Relaxed structures from a DFT study of a free-standing 0.63 nm thick (10-11) film of Re (P63/mmc); 6 atomic layers, both faces Re-terminated and cut 0.35 Å above the next layer

They can include metastable forms, forms that only their symmetry keeps from distorting, and reference structures, such as a clean host or a free molecule. Many lattices were held, and may come from another functional.

A film (6 Re atoms), relaxed in PBEsol:
6
Lattice="2.7583 0 0 1.3791 5.0611 0 0 0 19.6" pbc="T T F"
Re 2.853 2.497 7.604
Re 4.061 4.926 7.844
Re 1.376 1.365 9.676
Re 2.756 3.704 9.852
Re 2.684 0.142 11.684
Re 1.472 2.57 11.925

A film (6 Re atoms), relaxed in PBEsol:
6
Lattice="2.7583 0 0 1.3791 5.0611 0 0 0 19.6" pbc="T T F"
Re 2.758 2.497 7.636
Re 1.379 4.926 7.889
Re 1.379 1.361 9.712
Re 2.758 3.701 9.888
Re 2.758 0.135 11.711
Re 1.379 2.565 11.964

A film (6 Re atoms), relaxed in r2SCAN:
6
Lattice="2.7583 0 0 1.3791 5.0611 0 0 0 19.6" pbc="T T F"
Re 2.884 2.484 7.593
Re 4.028 4.935 7.822
Re 1.379 1.369 9.685
Re 2.758 3.698 9.843
Re 2.649 0.133 11.707
Re 1.504 2.584 11.935
